Within GGA-PBEsol, SrIn5 in P6/mmm is found to have a cell volume per atom of 27 A^3/atom.